Simulation summary

1. N3NbTiW (P-6): r2SCAN lattice parameter a 5.000 angstrom, cell parameter along the c axis 2.815 angstrom
2. alpha-nickel molybdate (C2/m), Ni-site Ru (Ru_Ni) (site 1 of 2), 1 out of 4: HSE06 lattice parameter a 9.589 angstrom, unit-cell parameter b 8.774 angstrom, cell parameter along the c axis 7.705 angstrom, ⟨d⟩ from the doped site to its 6 NNs 2.048 angstrom, ΔV/V (per-atom volumes) 0.300 %
3. CaSc2Se4Y (P2/m): r2SCAN lattice parameter a 6.909 angstrom, unit-cell parameter b 3.977 angstrom, cell parameter along the c axis 6.913 angstrom
4. AsGe3P2 (C2/m), Ge-site Sb (Sb_Ge) (next to 1 Ge and 3 P), 1 out of 18: r2SCAN+D3(BJ) lattice parameter a 15.98 angstrom, unit-cell parameter b 3.689 angstrom, cell parameter along the c axis 9.458 angstrom, ⟨d⟩ from the doped site to its 4 NNs 2.593 angstrom, ΔV/V (per-atom volumes) 0.221 %
5. AgAl9CuPt (P4mm), Al-site Zn (Zn_Al) (site 9 of 9), 1 out of 36: r2SCAN lattice parameter a 2.810 angstrom, cell parameter along the c axis 23.32 angstrom, ⟨d⟩ from the doped site to its 12 NNs 2.828 angstrom, ΔV/V (per-atom volumes) -0.282 %
6. Au2GaSn2 (Cmc2_1): r2SCAN lattice parameter a 4.296 angstrom, unit-cell parameter b 13.06 angstrom, cell parameter along the c axis 8.577 angstrom, density ρ 9.675 g/cm³, ⟨dNN⟩ 2.684 angstrom, smallest interatomic separation 2.624 angstrom
7. HfTi3Cr3N7 (I4mm): r2SCAN (remark: not the ground state) lattice parameter a 3.023 angstrom, cell parameter along the c axis 29.64 angstrom
8. MoZn3 (P6_3/mmc): r2SCAN lattice parameter a 5.395 angstrom, cell parameter along the c axis 8.911 angstrom, density ρ 8.636 g/cm³, ⟨dNN⟩ 2.695 angstrom, smallest interatomic separation 2.690 angstrom
9. ordered Mg0.5Cd0.25Zn0.25Se (I-42m): r2SCAN lattice parameter a 5.943 angstrom, cell parameter along the c axis 11.75 angstrom
10. ordered Cd0.6Zn0.4S0.6Te0.4 (Cm), Cd-site Hg (Hg_Cd) (site 3 of 3), 1 out of 9: r2SCAN lattice parameter a 7.298 angstrom, unit-cell parameter b 4.213 angstrom, cell parameter along the c axis 17.50 angstrom, ⟨d⟩ from the doped site to its 4 NNs 2.655 angstrom, ΔV/V (per-atom volumes) 0.149 %
11. hexagonal gallium sesquisulfide (P6_1), S-site Te (Te_S) (site 3 of 3), 1 out of 18: r2SCAN lattice parameter a 6.547 angstrom, cell parameter along the c axis 18.19 angstrom, ⟨d⟩ from the doped site to its 2 NNs 2.499 angstrom, ΔV/V (per-atom volumes) 2.647 %
12. AsFO (P2_1/c), O-site P (P_O), x_P = 25%: r2SCAN+D3(BJ) lattice parameter a 5.306 angstrom, unit-cell parameter b 4.539 angstrom, cell parameter along the c axis 9.334 angstrom, ⟨d⟩ from the doped site to its 2 NNs 2.412 angstrom, ΔV/V (per-atom volumes) 8.517 %
13. Hf6SnC (R-3): r2SCAN lattice parameter a 8.556 angstrom, cell parameter along the c axis 7.570 angstrom, density ρ 12.47 g/cm³, ⟨dNN⟩ 2.348 angstrom, smallest interatomic separation 2.242 angstrom
14. CGeHf3N (P-3m1): r2SCAN lattice parameter a 3.249 angstrom, cell parameter along the c axis 18.78 angstrom
15. PdFeCl4 (I-4), Cr substituting for Fe, 1 in 4: r2SCAN (remark: doubtful) lattice parameter a 7.040 angstrom, cell parameter along the c axis 6.343 angstrom, ⟨d⟩ from the doped site to its 4 NNs 2.245 angstrom, ΔV/V (per-atom volumes) 0.738 %
16. ordered Hf0.5Ti3.5CN (Pmm2), N-site O (O_N) (next to 2 Hf and 4 Ti), 1 out of 6: r2SCAN lattice parameter a 3.105 angstrom, unit-cell parameter b 7.034 angstrom, cell parameter along the c axis 7.183 angstrom, ⟨d⟩ from the doped site to its 6 NNs 2.143 angstrom, ΔV/V (per-atom volumes) -0.080 %
17. TiNb2Ge2 (P4/mbm): r2SCAN lattice parameter a 6.782 angstrom, cell parameter along the c axis 3.566 angstrom
18. Cd3S4Se2Zn3 (P-4m2), Se-site Te (Te_Se), 1 out of 4: r2SCAN lattice parameter a 4.051 angstrom, cell parameter along the c axis 17.43 angstrom, ⟨d⟩ from the doped site to its 4 NNs 2.676 angstrom, ΔV/V (per-atom volumes) 1.949 %
19. NbSbSi (P4/nmm): r2SCAN lattice parameter a 3.654 angstrom, cell parameter along the c axis 8.216 angstrom, density ρ 7.348 g/cm³, ⟨dNN⟩ 2.703 angstrom, smallest interatomic separation 2.584 angstrom
20. CuHfNS (R-3m): r2SCAN lattice parameter a 3.634 angstrom, cell parameter along the c axis 29.39 angstrom
21. MgHgS2 (Cm): HSE06 lattice parameter a 4.113 angstrom, unit-cell parameter b 7.045 angstrom, cell parameter along the c axis 7.101 angstrom
22. C3Ca3Cl2 (Cmcm), C-site B (B_C) (4-fold site), x_B = 16.7%: r2SCAN lattice parameter a 3.761 angstrom, unit-cell parameter b 13.62 angstrom, cell parameter along the c axis 11.70 angstrom, ⟨d⟩ from the doped site to its 2 NNs 1.435 angstrom, ΔV/V (per-atom volumes) 1.284 %
23. IrNpSn (P-62m): PBEsol lattice parameter a 7.295 angstrom, cell parameter along the c axis 3.979 angstrom
24. arsenic monosulfide (C2/m): rVV10 lattice parameter a 12.93 angstrom, unit-cell parameter b 3.457 angstrom, cell parameter along the c axis 4.381 angstrom
25. S5Se3Sn3Ti (Pm), S-site Bi (Bi_S) (site 1 of 5), x_Bi = 20%: r2SCAN+D3(BJ) lattice parameter a 6.518 angstrom, unit-cell parameter b 3.726 angstrom, cell parameter along the c axis 12.64 angstrom, ⟨d⟩ from the doped site to its 3 NNs 2.808 angstrom, ΔV/V (per-atom volumes) 9.155 %
26. As3Ra (C2/m), Ra-site Cs (Cs_Ra), 1 out of 8: r2SCAN lattice parameter a 10.53 angstrom, unit-cell parameter b 7.852 angstrom, cell parameter along the c axis 6.325 angstrom, ⟨d⟩ from the doped site to its 10 NNs 3.687 angstrom, ΔV/V (per-atom volumes) 0.856 %
27. AlBInP3 (P3m1), P-site Ge (Ge_P) (next to 1 B), 1 out of 27: r2SCAN lattice parameter a 3.746 angstrom, cell parameter along the c axis 9.511 angstrom, mean dopant–nearest-neighbour distance 2.031 angstrom, ΔV/V (per-atom volumes) 0.309 %
28. ZnCN2 (I-42d), Ga substituting for Zn, 1 in 12: HSE06 lattice parameter a 8.914 angstrom, cell parameter along the c axis 5.395 angstrom, ⟨d⟩ from the doped site to its 4 NNs 2.105 angstrom, ΔV/V (per-atom volumes) -0.292 %
29. AuCaZn2 (Cmcm): r2SCAN lattice parameter a 4.515 angstrom, unit-cell parameter b 10.00 angstrom, cell parameter along the c axis 6.869 angstrom, density ρ 7.875 g/cm³, ⟨dNN⟩ 2.702 angstrom, smallest interatomic separation 2.583 angstrom
30. CCu4Se7Sn2Zn2 (Cm), far configuration: r2SCAN lattice parameter a 23.91 angstrom, unit-cell parameter b 7.742 angstrom, cell parameter along the c axis 7.868 angstrom, minimum distance between the two carbon atoms 6.831 angstrom
31. ZnO (F-43m), As substituting for Zn, 1 in 16: r2SCAN lattice parameter a 4.592 angstrom, ⟨d⟩ from the doped site to its 4 NNs 2.002 angstrom, ΔV/V (per-atom volumes) 1.891 %
32. AgAuIn2Pd (P3m1): r2SCAN (remark: doubtful: the k-mesh, or the interpolation on it, may be too coarse) lattice parameter a 4.536 angstrom, cell parameter along the c axis 5.611 angstrom